| compound | space group | method | result |
|---|---|---|---|
| La2Pd6P | R-3m | GGA-PBEsol | elastic constant C33 189.4 GPa; elastic constant C44 30.26 GPa; Poisson's ratio (Hill average) 0.385; longitudinal speed of sound in a polycrystal 4.311 km/s; transverse speed of sound in a polycrystal 1.862 km/s; elastic Debye temperature 239.2 K |
| ordered Ba0.5Sr0.5Au2 | P6/mmm | GGA-PBEsol | elastic constant C33 56.94 GPa; elastic constant C44 23.03 GPa; Poisson's ratio (Hill average) 0.344; longitudinal speed of sound in a polycrystal 2.796 km/s; transverse speed of sound in a polycrystal 1.364 km/s; elastic Debye temperature 154.6 K |
| TiTa2WN4 | P3m1 | GGA-PBEsol | elastic constant C33 799.2 GPa; elastic constant C44 223.9 GPa; Poisson's ratio (Hill average) 0.220 |
| LaAu4 | I4/mmm | r²SCAN | elastic constant C33 138.1 GPa; elastic constant C44 10.57 GPa; Poisson's ratio (Hill average) 0.427; longitudinal speed of sound in a polycrystal 2.986 km/s; transverse speed of sound in a polycrystal 1.064 km/s; elastic Debye temperature 129.0 K |
| Ba2TiSe4 | I4/mmm | GGA-PBEsol | elastic constant C33 98.83 GPa; elastic constant C44 18.30 GPa; Poisson's ratio (Hill average) 0.300; longitudinal speed of sound in a polycrystal 4.003 km/s; transverse speed of sound in a polycrystal 2.139 km/s; elastic Debye temperature 234.7 K |
| Ru2PtCuAl2 | P4/mmm | GGA-PBEsol | elastic constant C33 321.5 GPa; elastic constant C44 122.2 GPa; Poisson's ratio (Hill average) 0.338 |
| Ag2CuSnTe4 | I-42m | GGA-PBEsol | elastic constant C33 65.21 GPa; elastic constant C44 19.09 GPa; Poisson's ratio (Hill average) 0.387; longitudinal speed of sound in a polycrystal 3.283 km/s; transverse speed of sound in a polycrystal 1.410 km/s; elastic Debye temperature 152.8 K |
| MgAl2S4 | I-42m | GGA-PBEsol | elastic constant C33 56.72 GPa; elastic constant C44 22.71 GPa; Poisson's ratio (Hill average) 0.300 |
| V4In2CN | P-3m1 | r²SCAN | elastic constant C33 286.7 GPa; elastic constant C44 106.0 GPa; Poisson's ratio (Hill average) 0.254; longitudinal speed of sound in a polycrystal 6.361 km/s; transverse speed of sound in a polycrystal 3.653 km/s; elastic Debye temperature 512.0 K |
| Mg2Sc2Ag3Zn | P-4m2 | HSE06 | elastic constant C33 96.79 GPa; elastic constant C44 51.61 GPa; Poisson's ratio (Hill average) 0.307 |
| LaAg8Te6 | R-3 | GGA-PBEsol | elastic constant C33 51.92 GPa; elastic constant C44 10.83 GPa; Poisson's ratio (Hill average) 0.336; longitudinal speed of sound in a polycrystal 2.524 km/s; transverse speed of sound in a polycrystal 1.254 km/s; elastic Debye temperature 143.0 K |
| AsSeCl | P3m1 | rVV10 | elastic constant C33 39.08 GPa; elastic constant C44 13.24 GPa; Poisson's ratio (Hill average) 0.265 |
| ordered Hf0.2Ti0.8S0.8Se1.2 | P3m1 | rVV10 | elastic constant C33 40.91 GPa; elastic constant C44 12.27 GPa; Poisson's ratio (Hill average) 0.245 |
| TaWN | P31m | GGA-PBEsol | elastic constant C33 455.4 GPa; elastic constant C44 181.9 GPa; Poisson's ratio (Hill average) 0.305; longitudinal speed of sound in a polycrystal 5.589 km/s; transverse speed of sound in a polycrystal 2.959 km/s; elastic Debye temperature 423.0 K |
| Ti3AuAl2 | P4/mmm | GGA-PBEsol | elastic constant C33 187.5 GPa; elastic constant C44 112.2 GPa; Poisson's ratio (Hill average) 0.289; longitudinal speed of sound in a polycrystal 5.632 km/s; transverse speed of sound in a polycrystal 3.065 km/s; elastic Debye temperature 404.9 K |
| Co3Ga2Al2 | R-3m | r²SCAN | elastic constant C33 311.6 GPa; elastic constant C44 49.07 GPa; Poisson's ratio (Hill average) 0.298; longitudinal speed of sound in a polycrystal 6.170 km/s; transverse speed of sound in a polycrystal 3.312 km/s; elastic Debye temperature 472.2 K |
| BaMgPt2In | I-4m2 | HISS | elastic constant C33 122.8 GPa; elastic constant C44 26.24 GPa; Poisson's ratio (Hill average) 0.359 |
| ordered Cd0.8Hg0.2S0.6Se0.4 | R3m | GGA-PBEsol | elastic constant C33 89.12 GPa; elastic constant C44 13.80 GPa; Poisson's ratio (Hill average) 0.371; longitudinal speed of sound in a polycrystal 3.714 km/s; transverse speed of sound in a polycrystal 1.684 km/s; elastic Debye temperature 190.1 K |
| Y2Sb | P4/nmm | GGA-PBEsol | elastic constant C33 156.2 GPa; elastic constant C44 34.74 GPa; Poisson's ratio (Hill average) 0.256; longitudinal speed of sound in a polycrystal 4.425 km/s; transverse speed of sound in a polycrystal 2.533 km/s; elastic Debye temperature 278.6 K |
| ScPdP | P-62m | GGA-PBEsol | elastic constant C33 231.9 GPa; elastic constant C44 87.13 GPa; Poisson's ratio (Hill average) 0.285; longitudinal speed of sound in a polycrystal 6.210 km/s; transverse speed of sound in a polycrystal 3.404 km/s; elastic Debye temperature 454.4 K |
| HfNb2VN4 | P3m1 | GGA-PBEsol | elastic constant C33 649.8 GPa; elastic constant C44 154.9 GPa; Poisson's ratio (Hill average) 0.257; longitudinal speed of sound in a polycrystal 7.659 km/s; transverse speed of sound in a polycrystal 4.380 km/s; elastic Debye temperature 668.7 K |
| Zr2WGe2 | P4/mbm | GGA-PBEsol | elastic constant C33 253.2 GPa; elastic constant C44 129.9 GPa; Poisson's ratio (Hill average) 0.253; longitudinal speed of sound in a polycrystal 5.638 km/s; transverse speed of sound in a polycrystal 3.244 km/s; elastic Debye temperature 414.1 K |
| Ga2AlN2P | P63mc | HSE06 | elastic constant C33 306.8 GPa; elastic constant C44 69.69 GPa; Poisson's ratio (Hill average) 0.261; Vickers hardness (empirical estimate) 12.24 GPa |
| Rh3Ga2Al2 | R-3m | GGA-PBEsol | elastic constant C33 284.5 GPa; elastic constant C44 22.00 GPa; Poisson's ratio (Hill average) 0.373; longitudinal speed of sound in a polycrystal 5.354 km/s; transverse speed of sound in a polycrystal 2.412 km/s; elastic Debye temperature 331.6 K |
| ordered WSe1.25Te0.75 | P3m1 | rev-vdW-DF2 | elastic constant C33 49.78 GPa; elastic constant C44 17.75 GPa; Poisson's ratio (Hill average) 0.195 |
| AsSCl | P3m1 | r2SCAN+D3(BJ) | elastic constant C33 32.83 GPa; elastic constant C44 9.46 GPa; Poisson's ratio (Hill average) 0.280 |
| Ba3Sc2ZrO9 | P-3m1 | GGA-PBEsol | elastic constant C33 214.9 GPa; elastic constant C44 82.95 GPa; Poisson's ratio (Hill average) 0.276 |
| LiAgScAlSe4 | I-4 | GGA-PBEsol | elastic constant C33 53.65 GPa; elastic constant C44 11.87 GPa; highest zone-centre vibration of the computed cell 350.1 cm⁻¹; energy of mixing from LiAgAl2Se4 and LiAgSc2Se4 in the I-4 structure 4.647 meV/atom; Poisson's ratio (Hill average) 0.392; longitudinal speed of sound in a polycrystal 3.727 km/s |
| Mn2Fe5Co | R3m | r²SCAN | elastic constant C33 655.2 GPa; elastic constant C44 146.1 GPa; Poisson's ratio (Hill average) 0.268; longitudinal speed of sound in a polycrystal 7.637 km/s; transverse speed of sound in a polycrystal 4.299 km/s; elastic Debye temperature 660.0 K |
| YAgS2 | P-421m | BEEF-vdW | elastic constant C33 91.69 GPa; elastic constant C44 30.07 GPa; Poisson's ratio (Hill average) 0.296; longitudinal speed of sound in a polycrystal 4.585 km/s; transverse speed of sound in a polycrystal 2.466 km/s; elastic Debye temperature 290.8 K |
| NiAgCu2In2 | P3m1 | GGA-PBEsol | elastic constant C33 223.3 GPa; elastic constant C44 33.79 GPa; Poisson's ratio (Hill average) 0.355; longitudinal speed of sound in a polycrystal 4.277 km/s; transverse speed of sound in a polycrystal 2.026 km/s; elastic Debye temperature 274.8 K |
| ordered HgS0.25Te0.75 | P-4m2 | SOGGA | elastic constant C33 56.07 GPa; elastic constant C44 18.01 GPa; Poisson's ratio (Hill average) 0.370 |